Computed values

* monoclinic HfO2 (P21/c), S on O's site next to Ta on Hf's site, in its lowest form at each charge: r2SCAN meta-GGA (remark: the supercell may bias an open shell's anisotropy; not checked against measurements) slope of the formation energy with tensile biaxial strain in the (001) plane (charge 0) -242 meV/%, slope of the formation energy with tensile strain under uniaxial stress along [100] (charge 0) -17 meV/%